Computed values

SrAu in Cmcm by r2SCAN, from the optical spectrum => plasma energy of the free electrons 4.45 eV
ordered Cd₀.₅Zn₀.₅SiSb₂ in I-4 by r2SCAN+rVV10, averaged at 300 K => mean hole mass 0.30 mₑ
Ti₂RuIr in Fm-3m by a calculation of the electrons' pair interaction (RPA screening on LDA's bands) => screened Coulomb repulsion μ 0.42
ScHO in P21/c by r2SCAN+D4 => density 3.13 g/cm³, energy above competing phases 60 meV/atom